DFT results

Calculations on a free-standing ZrO2 slab (parent phase: polar orthorhombic Pca21, orientation: (010), cation layers: 6) (P ∥ c, bare 2×1 surface cell (54 Å²), 1 Ti_Zr in the outermost cation layer) with r2SCAN+rVV10 (remark: not checked against measurements) yield a solution energy E_sol referenced to rutile-phase TiO2 and monoclinic ZrO2 of -0.506 eV per Ti and a change in vacuum-level discontinuity on dopant incorporation (surface near the dopants minus remote surface) of -0.13 eV.
With r2SCAN+rVV10, we obtain for a free-standing HfO2 slab (parent phase: polar orthorhombic Pca21, orientation: (111), cation layers: 6) (polar axis c, with 1 × (OH⁻ added on the positive face and H⁺ added on the negative face), doped with 1 Ti for Hf per 45 Å² cell, dopants in the outermost cation layer at the polarization's positive face) (remark: not checked against measurements) a solution energy E_sol referenced to rutile-phase TiO2 and monoclinic HfO2 of 0.002 eV per Ti.